Computed values

crystal & symmetry & method & remark & ΔE$_{f}$ [eV per atom] & lab value \\
\hline
zinc germanium dinitride & R$\bar{3}$m, #166 & PET-OMAD-S (machine-learned potential) & - & 0.0 & - \\
Cu$_{2}$WP$_{2}$Cl$_{2}$ & Fmm2, #42 & r2SCAN+D3(BJ) & - & -0.2 & - \\
In3GaSe4 & Pm & r2SCAN+D3(BJ) & doubtful: it includes the strain energy of another functional's geometry & -0.6 & - \\
Pb$_{3}$SiGe$_{4}$ & P$\bar{4}$3m, #215 & PET-MAD-S 1.6 (machine-learned potential) & - & 0.2 & - \\
PdPt5Ga2 & I4/mmm & MACE-MPA-0 (machine-learned potential) & - & -0.5 & - \\
YAgSi & P-62m & DFT (PBE) & - & -0.6 & - \\
Ta3Co8Al & C2/m & DFT (PBEsol) & - & -0.3 & - \\
Sn$_{3}$SiGe$_{2}$C$_{2}$ & Cmm2, #35 & PET-OMat-S (machine-learned potential) & - & 0.5 & - \\
BaRu$_{2}$P$_{2}$ & I4/mmm, #139 & DFT (PBEsol) & - & -1.0 & - \\
FeSO4F & C2/c & r2SCAN meta-GGA & not the ground state & -1.7 & - \\
tantalum(IV) telluride & P6$_{3}$/mmc, #194 & PBE+D3(BJ) & - & -0.3 & - \\
CsKSBr$_{3}$I$_{3}$ & R3m, #160 & DFT (PBEsol) & - & -0.9 & - \\
InAl$_{2}$Ga$_{3}$N$_{6}$ & Cm, #8 & MACE-MPA-0 (machine-learned potential) & - & -0.7 & - \\
Hg5Se2Te3 & R3m & PET-OMAD-S (machine-learned potential) & - & -0.1 & - \\
In$_{3}$P$_{2}$Sb & P3m1, #156 & DFT-LDA & doubtful: it includes the strain energy of another functional's geometry & -0.1 & - \\
CdHgZnSe$_{3}$ & P3m1, #156 & r2SCAN meta-GGA & doubtful: it includes the strain energy of another functional's geometry & -0.6 & - \\
HfZrN$_{2}$ & P$\bar{6}$m2, #187 & PET-OMat-S (machine-learned potential) & - & -1.8 & - \\
In$_{3}$Sb$_{3}$SeTe$_{2}$S$_{6}$ & Cm, #8 & MACE-MPA-0+D3(BJ) (machine-learned potential) & - & -0.4 & - \\
Si$_{2}$SeS$_{3}$ & C2, #5 & r2SCAN meta-GGA & doubtful: it includes the strain energy of another functional's geometry & -0.7 & - \\
Nb$_{5}$VAs$_{2}$ & P$\bar{4}$m2, #115 & PET-OMAD-S (machine-learned potential) & - & -0.4 & - \\
YSc$_{3}$O$_{6}$ & R3, #146 & r2SCAN+rVV10 & - & -3.9 & - \\
wurtzite cadmium(II) selenide & - & DFT (PBEsol) & - & -0.6 & formation enthalpy -144.8 kJ/mol (hexagonal, 298 K) \\
LiGeSiN$_{3}$ & Cm, #8 & DFT-LDA & - & -1.2 & - \\
Ir2P & Fm-3m & r2SCAN+rVV10 & doubtful: it includes the strain energy of another functional's geometry & -0.5 & - \\
In$_{4}$Ga$_{2}$P$_{3}$As$_{3}$ & Cm, #8 & PET-OMat-S+D3(BJ) (machine-learned potential) & - & -0.2 & - \\
GaAl$_{4}$P$_{5}$ & Imm2, #44 & DFT (PBE) & - & -0.6 & - \\
NaLiY$_{2}$S$_{4}$ & C2/m, #12 & PET-OMat-S (machine-learned potential) & - & -1.9 & - \\
ScCd3 & P63/mmc & PET-OMat-S (machine-learned potential) & - & -0.2 & - \\
TiTaSi4 & Amm2 & PET-MAD-S 1.6 (machine-learned potential) & - & -0.4 & - \\
Na$_{3}$Li$_{3}$ZnGa$_{2}$ & Cm, #8 & DFT (PBEsol) & - & 0.0 & - \\
La10Sn6ICl & P-31m & r2SCAN meta-GGA & - & -1.1 & - \\
Na$_{3}$S$_{2}$O & P3, #143 & MACE-MPA-0+D3(BJ) (machine-learned potential) & - & -1.1 & - \\